* a-InGaZnO₄ (cooling rate 270 K/ps), In atom (with a share of the trapped electrons; neighbours O at 2.17, 2.23, 2.35 and 2.37 Å; nearest metal Ga at 2.71 Å; 1.99 Å from the defect) at an O vacancy (charge 0; the missing O was bonded to 1 In and 2 Ga; nearest metals Ga at 1.7 Å, In at 2.0 Å, Ga at 2.1 Å, Ga at 3.0 Å and Zn at 3.3 Å): LAK on r2SCAN geometries (remark: such values missed their lab check, which had only other elements; a learned potential made the glass) ¹¹⁵In nuclear quadrupole coupling constant (C_Q) 251 MHz, electric-field-gradient (EFG) asymmetry η 0.36